MACE-MPA-0 (machine-learned potential) predicts that tetragonal LaGa$_3$Al (space group I4mm, No. 107) (remark: without LO-TO splitting) has a highest-frequency Γ mode without LO–TO splitting of 308 cm^-1. MACE-MPA-0 (machine-learned potential) predicts that cubic VGe (space group P2$_1$3, No. 198) (remark: without LO-TO splitting) has a highest-frequency Γ mode without LO–TO splitting of 290 cm^-1. PET-MAD-S 1.6 (machine-learned potential) gives BaSnF6 (space group Fm-3m) (+1.6% biaxial strain parallel to (001)) (remark: without LO-TO splitting) a highest-frequency Γ mode without LO–TO splitting of 585 cm^-1. PBEsol gives tetragonal BeAu$_2$Br$_4$ (space group I$\bar{4}$2m, No. 121) (remark: without LO-TO splitting) a highest-frequency Γ mode without LO–TO splitting of 479 cm^-1. r2SCAN gives GaAl4P5 (space group I-4m2) (remark: without LO-TO splitting) a highest-frequency Γ mode without LO–TO splitting of 487 cm^-1. PET-MAD-S 1.6 (machine-learned potential) predicts that rhombohedral Ta$_2$W$_4$Mo (space group R$\bar{3}$m, No. 166) (uniaxial [0001] strain of +1.6%) (remark: without LO-TO splitting) has a highest-frequency Γ mode without LO–TO splitting of 206 cm^-1. SevenNet-0+D3(BJ) (machine-learned potential) predicts that tetragonal LiAg$_4$F$_5$ (space group I4/m, No. 87) (remark: without LO-TO splitting) has a highest-frequency Γ mode without LO–TO splitting of 339 cm^-1. PET-MAD-S 1.6 (machine-learned potential) predicts that BaW2Se6 (space group C2/m) (remark: without LO-TO splitting) has a highest-frequency Γ mode without LO–TO splitting of 296 cm^-1.